Computed values

| Compound | Symmetry | Theory | Remark | CBM effective mass [m_e] |
|---|---|---|---|---|
| orthorhombic Rb₃TaTe₂Po₂ | #42 | MVS | - | 0.96 |
| monoclinic Tl₃SeCl | #12 | r2SCAN+rVV10 | - | 0.40 |
| NaAsSe2 | R-3m | DFT (LDA) | - | 0.14 |
| MgHgZnS3 | Imm2 | DFT-r2SCAN | - | 0.19 |
| Co2Ir2Sb4TeSe3 | P1 | DFT-r2SCAN | doubtful | 0.50 |
| orthorhombic Sc₂InYN₄ | #65 | DFT-PBEsol | - | 0.28 |
| monoclinic Na₂ThSnS₄ | #10 | DFT-r2SCAN | - | 1.00 |
| ScInAlN3 | P3m1 | DFT-PBEsol | - | 0.52 |
| rhombohedral RbK₄AuBi₂ | #166 | DFT-r2SCAN | - | 0.17 |
| NaIrTe2 | P-3m1 | LDA (VWN) | - | 0.21 |
| tetragonal CaMg₂NAs | #123 | SCAN+rVV10 | - | 0.05 |
| rhombohedral RbMg₂BO₃Br₂ | #155 | DFT-PBEsol | - | 0.44 |